DFT results

r²SCAN run on CoRu in P21/m, on the lattice of CoFe (remark: doubtful) finished: mean carrier speed at the Fermi energy = 2.874 10⁵ m/s
PBEsol run on NbMoN2 in Pmm2, -1.2% isotropic strain within the (001) plane finished: length of lattice vector a = 2.799 Å, unit-cell parameter b = 2.851 Å, c-axis lattice parameter = 5.037 Å, calculated density = 8.959 g/cc, average nearest-neighbor distance ⟨d_NN⟩ = 2.167 Å, shortest N nearest-neighbour distance = 2.162 Å
PBEsol run on InAlPAs in P3m1, -1% isotropic strain within the (0001) plane (remark: without LO-TO splitting) finished: top zone-centre optical mode = 411 cm⁻¹
rev-vdW-DF2 run on Ge4SSe3 in Pm, -1% [001] uniaxial strain finished: strain energy = 0.422 meV per atom, σ_uniaxial (tensile > 0) = -0.529 GPa